Simulation summary

Sr on the Hf site complexed with Nb on the Hf site in m-HfO<sub>2</sub> (charge 0, spin 1/2, about C1 symmetry, nucleus: Nb with 7 O at 1.83 to 2.27 Å, part of the defect, 3.87 Å from the atom with the most spin) was studied in DFT-HSE06 (remark: not checked against measurements; this charge is never the stable one), where its C<sub>Q</sub>(⁹³Nb) equals 84.6 MHz and its nuclear quadrupole coupling asymmetry η equals 0.83.